gas-phase dissociation MoO2Cl2(NMe3) → MoO2Cl2 + NMe3 by PBE0-D3(BJ)//ωB97X-D3(BJ) (remark: not checked against measurements) => 0 K bond dissociation energy 0.86 eV
GaSb (gallium(III) antimonide), iron incorporated on the gallium sublattice (FeGa), using elemental reference phases for the atomic chemical potentials by rev-vdW-DF2 with HSE06 band edges (remark: an unsure finite-size correction; not checked against measurements) => formation energy ΔE_f with the Fermi level at the center of the bandgap 1.70 eV, thermodynamically stable charge state at E_F = E_VBM + E_g/2 -1 e
amorphous mixed oxide of indium, gallium and zinc in the atomic proportions 1:3:6, Zn atom (bonded to 5 O; 3.63 Å from the defect) at interstitial H (charge +1; as a hydroxyl; nearest metals Zn at 2.4 Å, Zn at 2.5 Å, Zn at 2.7 Å, Ga at 2.9 Å and In at 2.9 Å) by LAK on r²SCAN geometries (remark: such values missed their lab check; a learned potential made the glass) => nuclear quadrupole coupling constant C_Q of ⁶⁷Zn -15.8 MHz
rutile stannic oxide (P4_2/mnm, tetragonal), barium incorporated on the tin sublattice (BaSn) by DD-RSH-CAM => highest thermodynamically stable charge state 2 e, lowest charge state that is stable -2 e
TaSi2 (tantalum disilicide) (P6_222, hexagonal), (0001) stacking fault, fault vector 1/6[2-1-10] by r²SCAN (remark: this method missed its lab check) => fault energy per unit area 368 mJ/m²
H2S adsorbed on fluorinated wurtzite ZnO(0001), with 5.6 bridging F per nm², coverage 0.92 per nm², intact by r²SCAN+rVV10 (remark: the slab has an unscreened polarization field; at best metastable, as a reacted form is lower in r2SCAN+rVV10) => Bader charge on the adsorbate (net, positive for electron loss) 0.14 e, change in vacuum level on adsorption -0.32 eV
Ir_n (n = 2) on an α-cristobalite SiO2(101) slab carrying 4.9 surface Si-CH3 units per nm², lowest total energy among the structures sampled, no cluster-surface reaction by r²SCAN+rVV10 (remark: this method missed its lab check; rests on an intact structure that is metastable against reacting with the surface) => −E_form per atom of the adsorbed cluster, relative to isolated adatoms (positive = stable) 2.00 eV, energy required to detach a single atom from the cluster onto the bare surface as an isolated adatom 3.99 eV, formation energy per atom with respect to bulk metal 4.95 eV, E_bind per atom, free-atom reference (positive = stable) 2.63 eV
gas-phase reaction Hf(CH3)2Cp2 + Si(O)(OSiH3)2 → Hf(OSi(OSiH3)2(cyclo[CHCHCHCHCH]))(CH3)2Cp, second reactant: a molecular model of a silanone, which is an Si=O; surface modeled: silica by PBE0-D3(BJ)//ωB97X-D3(BJ) (remark: not checked against measurements) => enthalpy of reaction at 298 K -241.4 kJ/mol
bare Cu(111), reaction triazole → C2H3N3* (with its ring open; triazole = 1,2,4-triazole), 0.88 nm² cell by rev-vdW-DF2//r²SCAN+rVV10 (remark: r2SCAN+rVV10 missed its lab check on barriers) => activation energy E_a referenced to the adsorbed state 1.84 eV, saddle-point energy relative to the isolated reactants 1.08 eV
amorphous InGaO_x (In/Ga = 1/1), In atom (neighbours O at 2.02, 2.07 and 2.16 Å; nearest metal In at 3.12 Å; 2.83 Å from the defect) with the most spin in its sphere at interstitial H (charge 0; as a hydroxyl; nearest metals Ga at 2.4 Å, Ga at 2.6 Å, In at 2.7 Å, In at 2.8 Å and Ga at 2.8 Å) by r²SCAN (remark: a learned potential made the glass; this form is never the stable one in HSE06) => l = 0 component of the spin population in the atom's PAW augmentation sphere 0.149 electrons, p-orbital spin population in the atom's PAW sphere 0.113 electrons, d-orbital spin population in the atom's PAW sphere 0.001 electrons
isolated neutral Li–Ir atom pair, lowest-energy state found, classical scattering from the repulsive branch, as a function of c.m. collision energy by scalar-relativistic r²SCAN (remark: not checked against measurements) => cross section for momentum transfer at an energy of 100 eV 2.05 Å², cross section for momentum transfer at an energy of 300 eV 1.14 Å², cross section for momentum transfer at an energy of 1000 eV 0.526 Å², cross section for momentum transfer at an energy of 3000 eV 0.224 Å²
fcc barium metal, geometry optimized at the r²SCAN level by r²SCAN (remark: the lattice has imaginary phonons at 295 K in one or more functionals) => v_F (Fermi-surface average) 3.08 ×10⁵ m/s
bare monoclinic-phase HfO2 (001) substrate, surface Hf atom (bonded to 6 O; 1.1 Å below the surface's top heavy atom; one of 4 alike) by r²SCAN+rVV10 (remark: the surface is metastable, as it has a lower form) => minimum bond distance r_min(Hf–O) 1.99 Å, d_max(Hf–O) 2.52 Å
gas-phase dissociation Ta(NEt)Br3 → TaBr3 + NEt by ωB97M-V//ωB97X-D3(BJ) (remark: not checked against measurements; a ground state's spin is unsure) => 0 K bond dissociation energy 6.14 eV
the aqueous cleavage of the Si-N bond of SiF3-N(SiH3)2 (a cluster model of silicon nitride) by HF with HCl, 3 further explicit waters, etchant at 1 mol/L, its parts already together, associative path by ωB97M-V/SMD//B3LYP-D4 (remark: this method missed its lab check) => G(reactant complex) − G(separated reactants) at 25 °C 29.5 kJ/mol, free energy of the Si–F bond-forming transition state TS1 relative to the isolated reactants at 25 °C 40.2 kJ/mol, ΔG of the first intermediate (adduct) vs. separated reactants at 25 °C 24.9 kJ/mol, G_rel of the 2nd TS (H transfer, 25 °C, reference: reactants at infinite separation) 34.3 kJ/mol, Gibbs free energy change from the separated reactants to the second intermediate, an adduct, at 25 °C -2.9 kJ/mol, free energy of the third transition state (Si–O bond forming, hydrogen transfer) with respect to the isolated reactants at 25 °C 6.0 kJ/mol
molybdenum-electrode stack, Mo(110)/a-Al2O3/Mo(110), with one oxygen vacancy, amorphous Al2O3 region, 8.9 Å away from the last atomic plane of the electrode at interface 1, bonded to 3×Al, 8.9×10¹³ cm⁻² by HSE (remark: one site in one model; not checked against measurements) => formation energy with the electron reservoir at the electrode Fermi level and O2 molecules as the atomic reservoir 6.51 eV, E_scav(O), this site → interstitial in the electrode interior (negative = exothermic) 6.10 eV, energy to move O from this site to the nearer interface (negative if favorable) 2.35 eV
amorphous GaZnO_x (Ga/Zn = 1/1), O atom (bonded to 2 Ga and 1 Zn; 3.81 Å from the defect) at interstitial H (charge +1; as a hydroxyl; nearest metals Ga at 2.4 Å, Ga at 2.4 Å, Ga at 2.9 Å, Ga at 3.1 Å and Ga at 3.7 Å) by r²SCAN (remark: not checked against measurements; a learned potential made the glass; without the cell's charged background, about 0.2 eV higher per unit of positive charge; with the core hole its sign may differ) => initial-state O 1s binding energy relative to the average for oxygen in the defect-free film 0.38 eV, change in the atom's initial-state O 1s binding energy on introducing the defect 0.04 eV
amorphous InZnO_x (In/Zn = 1/2), In atom (bonded to 5 O; to 6 O without the defect; 2.35 Å from the defect) at an O vacancy (charge +2; the missing O was bonded to 3 In and 1 Zn; nearest metals In at 2.3 Å, Zn at 2.5 Å, In at 2.7 Å, In at 3.2 Å and In at 3.3 Å) by HSE06 on r²SCAN geometries (remark: such values missed their lab check, which had only other elements; a learned potential made the glass) => ¹¹⁵In nuclear quadrupole coupling constant (C_Q) -267 MHz
missing O atom near the interface of amorphous HfO2 with amorphous InGa3Zn2O8, z = 0.2 Å into amorphous HfO2, with z = 0 at interface 1 by HSE (remark: one site in one model; shallow levels aren't counted; includes a wider rearrangement of the stack; a lower structure may be missing) => stable defect charge from VBM to CBM of amorphous InGa3Zn2O8 2 e
amorphous In-Ga-Zn oxide (In:Ga:Zn = 1:2:1), Ga atom (bonded to 5 O at 1.88 to 2.04 Å) (the higher in coupling of 2 such), defect-free, quenched sample 4 by r²SCAN (remark: such values missed their lab check; a learned potential made the glass) => NQCC C_Q for Ga-71 14.8 MHz, η (EFG) 0.56
wurtzite AlN with B on 8.33% of the cation sites, with the dopants confined to every second basal plane, stress-free, Al44B4N48 cell by GGA-PBEsol (remark: the same calculation in r2SCAN+rVV10 missed its lab check) => electromechanical coupling coefficient k_t² 6.9 %
clean AlN(10-10), C atom (in CH3; bonded to 3 H, and to Al of the surface; one of 2 alike) of reacted GaMe3 (split into CH3Ga (on Al and N) and 2 × CH3 (on Al)), surface coverage 1.08 nm⁻² by r²SCAN on r²SCAN+rVV10 geometries (remark: other products may be lower) => ground-state partial charge on C from Bader analysis -0.68 e, q_Bader(C) with the core hole (hole charge included) -1.35 e, change in adsorbate Bader electron population from the ground state to the core-hole state (overestimates electron transfer) 0.19, max–min spread in initial-state C 1s chemical shifts among like atoms 0.12 eV
GaN(0001):H, neutral C atom on N's site, 3/4 ML H, 1.05 nm² supercell by r²SCAN+rVV10 (remark: the polar slab has an unscreened field) => mean C–host bond distance with C in the 2nd atomic layer 2.00 Å, mean length of the C atom's bonds to the host (in the fourth atomic layer) 1.99 Å, average bond length between a C atom in the sixth atomic layer and its host neighbors 1.97 Å
missing O atom near the interface of amorphous SiO2 with amorphous InGaZnO4, 0.3 Å into the amorphous SiO2 from interface 1, total charge +2, reaction: H in the O vacancy + H on a nearby anion → the vacancy + H2 by r²SCAN (remark: one path at one site in one model; the H2 is bound to the site; a doubtful saddle; no saddle lies above both ends; only H's modes are counted; not checked against measurements) => ZPE correction to the forward barrier (H) -0.134 eV, ZPE correction to the forward barrier (D) -0.095 eV, zero-point correction to the reverse barrier with hydrogen 0.000 eV, zero-point correction to the reverse barrier with deuterium 0.000 eV, zero-point energy contribution to ΔE of reaction, with hydrogen -0.134 eV, ΔZPE of reaction for D -0.095 eV
amorphous Si3N4 with surface densities of 4.3 NH2 and 4.3 NH per nm², HfCl4 adsorbed on a full inhibitor layer of acetic acid (bound by AcOH + NH2* → C2H3O2* + NH3; 4.3 per nm²), less one molecule per cell,, supercell area of 1.16 nm² by HSE06-D3(BJ)//r²SCAN+rVV10 (remark: not checked against measurements; one patch of a glass that a learned potential made; the slab has a lower form) => adsorption energy of the intact molecule, negative when bound -2.22 eV
GaN (gallium(III) nitride), hydrogen–aluminum complex (H_i–Al_Ga), charge -1, atom: N with 3 Ga at 1.91 to 1.97 Å and 1 Al at 1.92 Å, 1.9 Å from the defect by HSE06 ΔSCF on r²SCAN geometries (remark: such values missed their lab check) => binding-energy shift of the N 1s photoemission peak from its position in the defect-free material -0.88 eV
the gas-phase dissociative electron attachment e⁻ + ZrF2(NMe2)2 → ZrF(NMe2)2 + F⁻ by B2GP-PLYP-D3(BJ)//ωB97X-D3(BJ) (remark: not checked against measurements) => thermodynamic threshold energy at 0 K 3.36 eV
As2 Ca1 Ru2 (I4/mmm, tetragonal), geometry optimized at the r²SCAN level by HSE => ρ₀λ product along a (constant mean free path approximation) 25.5 ×10⁻¹⁶ Ω m², resistivity–mean free path product for transport along c, constant-λ approximation 15.5 ×10⁻¹⁶ Ω m², ρ·λ (constant-MFP model, with ρ taken as 3/Tr σ) 21.0 ×10⁻¹⁶ Ω m²
Hf (hafnium metal) (P6_3/mmc, hexagonal), O_i migration, along the fastest diffusion direction, nearly isotropic by r²SCAN+rVV10 + harmonic transition-state theory on rescaled r²SCAN geometries and vibrations (remark: the same calculation in r2SCAN missed its lab check on diffusivities) => log₁₀ D (D in m²/s) at 100 °C -37.4, log₁₀ D (D in m²/s) at 400 °C -23.5, log₁₀ D (D in m²/s) at 800 °C -17.0, apparent activation energy of the diffusion coefficient at 400 °C 2.31 eV, log₁₀ of the diffusivity prefactor in m²/s at 400 °C -6.2
amorphous In-Ga-Zn oxide (In:Ga:Zn = 3:1:1), O atom (neighbours Ga at 1.90 Å (which has 4 O), In at 2.22 Å (6 O), In at 2.32 Å (6 O)), defect-free, quenched sample 4, 1 eV broadening, energy scale calibrated to ZnO's measured peak by r²SCAN with a full core hole (remark: not checked against measurements; a learned potential made the glass) => σ_peak (O K-edge absorption, 1st of 3 peaks) 1.34 Mb, σ_abs at O K-edge peak 2 of 3 0.80 Mb, photoabsorption cross-section σ at the 3rd of 3 O K-edge peaks 0.42 Mb
Al0.75Sc0.25N (wurtzite), Y content 4.17% of cation sites, no applied stress, one SQS realization with cell contents Al34Sc12Y2N48 by r²SCAN (remark: the same calculation in r2SCAN+rVV10 missed its lab check) => electromechanical coupling coefficient k_t² 14.9 %
gaseous P(NMe2), name: (dimethylamido)phosphorus by binary-encounter-Bethe (BEB) theory on Hartree-Fock orbitals with an ωB97M-V threshold (remark: not checked against measurements) => total ionization cross section at an incident electron energy of 8 eV 0.410 Å², total ionization cross section at an incident electron energy of 10 eV 1.17 Å², total ionization cross section at an incident electron energy of 12 eV 1.87 Å², total ionization cross section at an incident electron energy of 15 eV 3.03 Å², total ionization cross section at an incident electron energy of 20 eV 5.36 Å², total ionization cross section at an incident electron energy of 30 eV 8.79 Å²